DFT results

Q: What does r2SCAN meta-GGA give for an O atom (bonded to 3 Ga; 3.47 Å from the defect) at interstitial H (charge -1; as a hydroxyl; nearest metals Ga at 2.4 Å, Zn at 2.6 Å, In at 2.9 Å, Zn at 3.0 Å and Zn at 3.0 Å) in amorphous multicomponent oxide with In, Ga and Zn cations in a mole ratio of 1:3:2 (remark: not checked against measurements; a learned potential made the glass; metals trap two of the electrons, and in HSE06 such forms are almost never as stable as charge +1; includes a lasting rearrangement of the glass; without the cell's charged background, about 0.2 eV higher per unit of positive charge; with the core hole its sign may differ)?
A: The initial-state contribution to the O 1s binding energy shift from the average over O atoms in the defect-free film is -0.15 eV and the initial-state chemical shift of the O 1s XPS binding energy from the same atom's defect-free value is -0.64 eV.

Task: estimate the r2SCAN meta-GGA result for an O atom (bonded to 1 In, 1 Ga and 2 Zn; 2.86 Å from the defect) at an O vacancy holding two H (charge 0; as two H on metals; the missing O was bonded to 3 In and 1 Zn; nearest metals In at 2.1 Å, In at 2.3 Å, Zn at 2.3 Å, In at 2.4 Å and Zn at 2.9 Å) in amorphous InGaZnO4 (remark: not checked against measurements; a learned potential made the glass; includes a lasting rearrangement of the glass; with the core hole its sign may differ).
Answer: initial-state contribution to the O 1s binding energy shift from the average over O atoms in the defect-free film 0.28 eV and initial-state chemical shift of the O 1s XPS binding energy from the same atom's defect-free value 0.08 eV